Calculated properties

Compound & Space group & System & Theory & Density of states within about 0.4 eV of the Fermi energy [states/eV per atom] \\
\hline
Mo2WGa3O12 & C2/m & - & GGA-PBEsol & 0.164 \\
Sc3IrZn2 & I4/mmm & +2% biaxial strain in the (001) plane & vdW-DF-cx & 0.614 \\